Computed values

| Crystal | Symmetry | System | Functional | Result |
|---|---|---|---|---|
| tetragonal NbSe4 | P4/mcc, No. 124 | (110) facet | DFT (r2SCAN) | surface energy 0.0 J/m² |
| Fe4Ir | I4/m | (210) surface | DFT (r2SCAN) | surface energy 2.6 J/m² |
| Ta6ReAu | Pm-3 | (211) surface | r2SCAN+rVV10 | work function 4.2 eV |
| Ag26HgF27 | Fm-3m | - | DFT (r2SCAN) | net moment 0.0 μB per atom |